Calculated properties

outward diffusion of O at the Si-terminated tetragonal MoSi2(112) surface, 1.2 O atoms/nm², from its most stable site 2.15 to 4.3 Å deep to that up to 2.15 Å deep | r²SCAN+rVV10 + harmonic transition-state theory on rescaled rev-vdW-DF2 geometries and vibrations (remark: not checked against measurements) | log10 of the rate constant in s⁻¹ (200 °C) 9.9 | log10 of the rate constant in s⁻¹ (300 °C) 10.5 | log10 of the rate constant in s⁻¹ (400 °C) 10.9
inward N diffusion step at the Al₃Sc(111) surface terminated by Al and Sc, the most weakly bound atom of an adsorbed layer of 4.6 N atoms/nm² (4 per cell), with the others left on the surface, from its most stable site on the surface to that up to 2.15 Å deep | BEEF-vdW + harmonic transition-state theory on rescaled rev-vdW-DF2 geometries and vibrations (remark: not checked against measurements) | log10 of the rate constant in s⁻¹ (200 °C) 3.9 | log10 of the rate constant in s⁻¹ (300 °C) 5.5 | log10 of the rate constant in s⁻¹ (400 °C) 6.6
amorphous Si₄₆N₃₂C₂₆H₂₈ (SiCN:H, [H] = 21 at.%), reaction Si-C + NH3 → Si-NH2 + H-C of one molecule with one Si-C bond, at one 1.9 Å bond picked as typical, with the attacked Si bonded to 2 N and 2 C, and the leaving C to 2 H and 2 Si at angles of 107°, 110° and 112° to the bond | transition-state theory on r²SCAN+rVV10 (remark: not checked against measurements; the glass is a bond-switching model; other bonds change too; this glass's gap and easiest reactions may be those of defects; the highest of 2 saddles; includes the molecule's move from another atom, where it may react more easily; a higher saddle may lie on the way; no tunnelling or back reaction) | log10 of the rate constant in s⁻¹ (once the molecule is beside the bond, 400 °C) 7.9 | log10 of the rate constant in s⁻¹ (once the molecule is beside the bond, 900 °C) 10.1
gas-phase reaction HCHO → CO + H2 | transition-state theory on PBE0-D3(BJ) with Lindemann falloff (remark: the same calculation in ωB97M-V missed its lab check on main-group rates) | log10 of the rate constant in s⁻¹ (300 °C, in 100 Pa of N2) -20.1
C diffusion into the Al-terminated θ-CuAl₂(001) surface, 1.4 C atoms/nm², from its most stable site up to 2.15 Å deep to that 2.15 to 4.3 Å deep | RPBE + harmonic transition-state theory on rescaled rev-vdW-DF2 geometries and vibrations (remark: not checked against measurements) | log10 of the rate constant in s⁻¹ (200 °C) 8.4 | log10 of the rate constant in s⁻¹ (300 °C) 9.2 | log10 of the rate constant in s⁻¹ (400 °C) 9.8
H diffusion into the Ru(0001) surface, 1.7 H atoms/nm², from its most stable site up to 2.15 Å deep to that 2.15 to 4.3 Å deep, no tunneling | r²SCAN+rVV10 + harmonic transition-state theory on rescaled rev-vdW-DF2 geometries and vibrations | log10 of the rate constant in s⁻¹ (200 °C) 5.7 | log10 of the rate constant in s⁻¹ (300 °C) 7.0 | log10 of the rate constant in s⁻¹ (400 °C) 7.9
inward diffusion of O at the Ni-terminated δ-Ni2Si(100) surface, axes b < a < c, the most weakly bound atom of an adsorbed layer of 5.7 O atoms/nm² (3 per cell), with the others left on the surface, from its most stable site up to 2.15 Å deep to that 2.15 to 4.3 Å deep | RPBE + harmonic transition-state theory on rescaled rev-vdW-DF2 geometries and vibrations (remark: not checked against measurements; a whole plane shifted sideways, so it may depend on the slab's size) | log10 of the rate constant in s⁻¹ (200 °C) -9.1 | log10 of the rate constant in s⁻¹ (300 °C) -5.3 | log10 of the rate constant in s⁻¹ (400 °C) -2.6
B- and P-doped silica glass with B:P:Si = 3:2:14 (simulated as Si₂₈B₆P₄O₇₅), reaction B-O + H2O → B-OH + H-O of one molecule with one B-O bond, at one 1.36 Å bond picked for a low product, with the attacked B bonded to 3 O, and the leaving O to 1 B and 1 Si at an angle of 149° to the bond | transition-state theory on r²SCAN+rVV10 (remark: not checked against measurements; the glass is a bond-switching model; may be several orders of magnitude too high; no tunnelling or back reaction) | log10 of the rate constant in s⁻¹ (once the molecule is beside the bond, 25 °C) -7.4 | log10 of the rate per bond in s⁻¹ (in equilibrium with the gas at 1 bar, 25 °C) -7.4